Computed values

compound & space group & case & method & result & measured \\
\hline
SiBr$_2$Cl$_2$ & P2$_1$/c & - & rev-vdW-DF2 & ρ 2.80 g/cc; signed distance to the hull of all other phases (positive above) 5 meV per atom & - \\
Li$_2$CaI$_4$ & C2/m & - & r2SCAN+rVV10 & B$_0$ 15 GPa & - \\
(0001) Hf$_4$N$_3$ surface & R3m & - & DFT-r2SCAN & surface formation energy 2.27 J m-2 & - \\
beta-NaFeO2-type MgSiN$_2$ & - & - & DFT-r2SCAN & ρ 3.15 g/cc; signed distance to the hull of all other phases (positive above) -215 meV per atom; cohesive energy (E$_{coh}$) 5.36 eV atom⁻¹ & density 3.12 g/cm³ (X-ray density, X-ray powder diffraction) \\
NdMg$_2$FeO$_6$ & Pc & - & DFT-r2SCAN & E$_f$ -2.55 eV atom⁻¹ & - \\
LuWO$_4$ & P$\bar{1}$ & - & r2SCAN+U & V/N 12.4 Å3/atom & - \\
Sr$_2$EuBiO$_6$ & P2$_1$/c & - & DFT-r2SCAN & G 59 GPa; modulus of elasticity in tension 152 GPa & - \\
LiErS$_2$ & R$\bar{3}$m & - & a fit to the RPA's screening (on r2SCAN's bands) & inverse screening length 1.27 Å⁻¹ & - \\
monoclinic Cu2GeS3 & Cc & - & r2SCAN+rVV10 & B$_0$ 86 GPa & - \\
(100) NbVO$_5$ surface & Pnma & - & DFT-r2SCAN & surface formation energy 0.47 J m-2 & - \\
(110) CaLa$_2$Bi$_2$ surface & P4/mbm & - & DFT-r2SCAN & surface formation energy 0.74 J m-2 & - \\
(123) Y$_3$Cu$_9$Al$_2$ surface & Immm & - & DFT-r2SCAN & work function 3.79 eV & - \\
Cs$_2$WSe$_4$ & Pnma & - & r2SCAN+rVV10 & net magnetic moment μ 0.00 Bohr magnetons per atom & - \\
SiAsS & Pnna & - & vdW-DF3-opt2 & net magnetic moment μ 0.00 Bohr magnetons per atom & - \\
(041) NaPtPb$_2$ surface & Cmcm & - & DFT-r2SCAN & work function 3.44 eV & - \\
CaCoN & P42/mmc & (102) surface & DFT-r2SCAN & surface formation energy 1.46 J m-2 & - \\
La2AgAuCd & Cmmm & - & DFT-r2SCAN & E$_f$ -0.56 eV atom⁻¹ & - \\
Ti$_8$C$_5$ & R$\bar{3}$m & - & DFT-r2SCAN & E$_f$ -0.85 eV atom⁻¹ & - \\
Al$_4$(P$_2$S$_6$)$_3$ & C2 & - & derived from diffusion Monte Carlo on cohesion (with LDA's fixed nodes) and from the RPA on formation and cohesion (on r2SCAN's orbitals) & RPA underestimation of the cohesive energy 0.13 eV atom⁻¹ & - \\
LiFeGeO$_4$ & R3 & - & DFT-HSE06 & E$_f$ -1.88 eV atom⁻¹ & - \\
(001) KBi$_5$S$_8$ surface & C2/m & - & DFT-r2SCAN & surface formation energy 0.20 J m-2 & - \\
ordered Zr$_{1.5}$Ti$_{0.5}$Cu & P4mm & - & DFT-r2SCAN & V/N 18.2 Å3/atom & - \\
diamond cubic Si & Fd$\bar{3}$m & - & r2SCAN+rVV10 & ρ 2.32 g/cc; signed distance to the hull of all other phases (positive above) 0 meV per atom; cohesive energy (E$_{coh}$) 4.82 eV atom⁻¹ & density 2.33 g/cm³ (bulk), cohesive energy 439 kJ/mol, or 4.55 eV per atom (enthalpy of atomization) \\
CaCd2As2 & P-3m1 & - & r2SCAN+rVV10, Reuss's bound at 300 K & B$_R$ (300 K, r2SCAN) 54.7 GPa & - \\
ZnAlAsSe & Pmm2 & - & DD-RSH-CAM with spin-orbit coupling & calculated VBM–CBM gap 2.16 eV & - \\
Sm$_3$Au$_3$Bi$_4$ & I$\bar{4}$3d & - & DFT-r2SCAN & ρ 11.76 g/cc; signed distance to the hull of all other phases (positive above) -41 meV per atom & - \\
dimorphite (As$_4$S$_3$) & - & - & r2SCAN+D4 & G 6 GPa; modulus of elasticity in tension 15 GPa & - \\
magnesite (MgCO3) & R-3c & - & DFT-r2SCAN & E$_f$ -2.21 eV atom⁻¹ & formation enthalpy -1095.8 kJ/mol (298 K) \\
MnCu8 & I4/mmm & - & DFT-r2SCAN & V/N 11.8 Å3/atom & - \\
Mg$_6$ZnMnO$_8$ & P4/mmm & - & r2SCAN+U & maximum local magnetic moment 4.14 Bohr magnetons; volume magnetization μ$_{0M}$ 0.00 T; magnetic energy difference ΔE = E$_{other}$ − E$_{FM}$ (lowest-energy other order) -55 meV per magnetic atom & - \\
CuInSiS$_4$ & I$\bar{4}$ & - & DFT-r2SCAN & ρ 3.64 g/cc; signed distance to the hull of all other phases (positive above) -7 meV per atom; cohesive energy (E$_{coh}$) 3.95 eV atom⁻¹ & - \\
rock-salt BaS & Fm$\bar{3}$m & - & diffusion Monte Carlo on cohesion (with LDA's fixed nodes, against r2SCAN+rVV10) & cohesive energy correction ΔE$_{coh}$ from diffusion quantum Monte Carlo -0.24 eV atom⁻¹ & - \\